DFT results

cubic C (Fd-3m), calcium on a lattice site, charge -1, 1 unpaired electron, no free-carrier scattering, 1e20 defects/cm³ by HSE06 (partly with r2SCAN force constants) + T-matrix and Boltzmann transport (remark: the same calculation in r2SCAN missed its lab check on dopants that give free carriers; leaves out scattering by the defect's spin or reorientation; from a small supercell, whose images affect the defect strongly) => average phonon-defect scattering rate at 4 THz due to force-constant changes only 2.2 ns⁻¹, average phonon-defect scattering rate at 6 THz due to force-constant changes only 290 ns⁻¹, average phonon-defect scattering rate at 8 THz due to force-constant changes only 120 ns⁻¹, average phonon-defect scattering rate at 12 THz due to force-constant changes only 190 ns⁻¹, average phonon-defect scattering rate at 16 THz due to force-constant changes only 160 ns⁻¹, average phonon-defect scattering rate at 24 THz due to force-constant changes only 130 ns⁻¹
4H-SiC (P63mc), tellurium-on-carbon substitution, 4H polytype, quasi-cubic (k) C site, neutral, 1e20 defects/cm³ by r2SCAN + T-matrix and Boltzmann transport (remark: this method missed its lab check) => average phonon-defect scattering rate at 2 THz due to force-constant changes only 0.11 ns⁻¹, average phonon-defect scattering rate at 3 THz due to force-constant changes only 0.64 ns⁻¹, average phonon-defect scattering rate at 4 THz due to force-constant changes only 2.5 ns⁻¹, average phonon-defect scattering rate at 6 THz due to force-constant changes only 53 ns⁻¹, average phonon-defect scattering rate at 8 THz due to force-constant changes only 160 ns⁻¹, average phonon-defect scattering rate at 12 THz due to force-constant changes only 120 ns⁻¹
monoclinic Ga2O3, beryllium-on-gallium substitution, tetrahedral Ga site, charge -1, no free-carrier scattering, 1e20 defects/cm³ by PBEsol (partly with r2SCAN force constants) + T-matrix and Boltzmann transport (remark: the same calculation in r2SCAN missed its lab check on dopants that give free carriers; the defect's scattering is probably a little low; the change in the bonds probably reaches beyond the atoms calculated; the longest shear waves are probably too slow) => average phonon-defect scattering rate at 1 THz due to force-constant changes only 0.053 ns⁻¹